When the etch step (*O)3SiH + HCl(g) → (*O)2SiHCl + *OH (HCl breaking the Si-O back bond) on hydroxylated α-cristobalite SiO2(101) (4.9 OH/nm², single silanols) (1.63 nm² surface cell) is calculated with r2SCAN+rVV10, the Si-Cl distance at the transition state (a bond that the reaction forms) is 2.28 Å, the O-H distance at the transition state (a bond that the reaction forms) is 0.99 Å, the scissile Cl–H bond length in the transition structure is 2.04 Å and the scissile Si–O bond length in the transition structure is 1.91 Å. When the etch step (*Si)SiCl3 → *SiCl + SiCl2(g) (SiCl2 leaving; once the site has reacted with 2 Cl2) on Si(100)-(2×1), with one Cl on each dimer atom (1.18 nm² cell) is calculated with r2SCAN+rVV10 (remark: includes the strain of a crowded layer), the interatomic Si-Cl distance in the activated complex (bond made by the reaction) is 2.20 Å, the r(Si-Cl) at the TS, bond broken is 3.07 Å, the Si–Si distance at the saddle point, bond broken by the reaction is 2.88 Å and the lower bound on the imaginary frequency of the transition state is 59 cm⁻¹. When the etch step (*Si)SiCl3 + *Ge-Cl → *Si-*Ge + SiCl4(g), where the two that stay were already bonded before the step (SiCl4 leaving, with a neighbour's Cl; once the site has reacted with 2 HCl) on Si0.5Ge0.5(100)-(2×1), with one Cl on each dimer atom (1.22 nm² cell) is calculated with r2SCAN+rVV10 (remark: includes the strain of a crowded layer; one random arrangement of the alloy), the interatomic Si-Cl distance in the activated complex (bond made by the reaction) is 2.34 Å, the r(Ge-Cl) at the TS, bond broken is 2.33 Å, the Si–Si distance at the saddle point, bond broken by the reaction is 3.41 Å and the lower bound on the imaginary frequency of the transition state is 118 cm⁻¹.